Computed values

1. MgZnS₂ (P-4m2, #115), temperature: 300, grain: 20: r2SCAN+rVV10 r2SCAN BTE lattice thermal conductivity along c at 300 K 15.44 W m⁻¹ K⁻¹
2. NiO₂ (Fd-3m, #227): r2SCANh calculated E_gap 2.6 eV
3. CaC₆ (R-3m, #166): DFT (r2SCAN) superconducting gap variation across the Fermi surface (r2SCAN, SOC-corrected where applicable) 62 %, defect-free London length λL calculated with r2SCAN, including the spin-orbit correction if any 44 nm, intrinsic coherence length ξ0 (r²SCAN, SOC-corrected where applicable) 46 nm, λ × mean-squared phonon energy from r2SCAN (SOC correction included, if any) 4679 meV², logarithmic moment ω_log of the Eliashberg spectral function at the r2SCAN level, after any spin-orbit correction 32.4 meV, depairing current density Jd of the defect-free crystal 113 MA/cm²
4. Co₄Be₂Ge₃ (R-3m, #166), (0001) slab, nonmagnetic calculation: DFT (r2SCAN) E_vac − EF 4.9 eV